A Zn atom (bonded to 4 O; to 5 O without the defect; 2.30 Å from the defect) at an O vacancy holding one H (charge -1; as H on metal; the missing O was bonded to 1 In, 1 Ga and 2 Zn; nearest metals Ga at 2.0 Å, In at 2.1 Å, Zn at 2.3 Å, Zn at 2.4 Å and In at 3.6 Å) in amorphous InGaZnO4 was studied in r2SCAN (remark: not checked against measurements; a learned potential made the glass; it may ionize in a larger cell; metals trap two of the electrons, and in HSE06 such forms are almost never as stable as charge +1; without the cell's charged background, about 0.2 eV higher per unit of positive charge; with the core hole its sign may differ), where its Zn 1s XPS binding energy shift (initial-state approximation) referenced to the mean of all Zn sites in the defect-free film equals 0.52 eV and its Zn 1s binding energy shift without final-state effects, relative to the same atom in the absence of the defect equals 0.48 eV.

A Zn atom (bonded to 4 O; 2.54 Å from the defect) at interstitial H (charge +1; as a hydroxyl; nearest metals Zn at 2.2 Å, Zn at 2.4 Å, Zn at 2.5 Å, Ga at 2.7 Å and Zn at 2.9 Å) in amorphous oxide of Ga and Zn in the atomic ratio 2:1 was studied in r2SCAN (remark: not checked against measurements; a learned potential made the glass; without the cell's charged background, about 0.2 eV higher per unit of positive charge; with the core hole its sign may differ), where its Zn 1s XPS binding energy shift (initial-state approximation) referenced to the mean of all Zn sites in the defect-free film equals 0.20 eV and its Zn 1s binding energy shift without final-state effects, relative to the same atom in the absence of the defect equals 0.62 eV.

A Zn atom (bonded to 5 O; 3.25 Å from the defect) at interstitial H (charge -1; as H on metal; nearest metals Zn at 1.6 Å, Zn at 1.7 Å, Zn at 2.9 Å, Ga at 3.0 Å and Zn at 3.2 Å) in amorphous oxide of Ga and Zn in the atomic ratio 1:2 was studied in r2SCAN (remark: not checked against measurements; a learned potential made the glass; usually not the lowest form at this charge; without the cell's charged background, about 0.2 eV higher per unit of positive charge; with the core hole its sign may differ), where its Zn 1s XPS binding energy shift (initial-state approximation) referenced to the mean of all Zn sites in the defect-free film equals -0.04 eV and its Zn 1s binding energy shift without final-state effects, relative to the same atom in the absence of the defect equals -0.04 eV.

A Zn atom (bonded to 4 O; 3.84 Å from the defect) at interstitial H (charge +1; as a hydroxyl; nearest metals Zn at 2.4 Å, In at 2.8 Å, Zn at 2.8 Å, Zn at 2.8 Å and In at 2.9 Å) in amorphous oxide of In and Zn in the atomic ratio 1:5 was studied in r2SCAN (remark: not checked against measurements; a learned potential made the glass; includes a lasting rearrangement of the glass; without the cell's charged background, about 0.2 eV higher per unit of positive charge; with the core hole its sign may differ), where its Zn 1s XPS binding energy shift (initial-state approximation) referenced to the mean of all Zn sites in the defect-free film equals 0.18 eV and its Zn 1s binding energy shift without final-state effects, relative to the same atom in the absence of the defect equals -0.01 eV.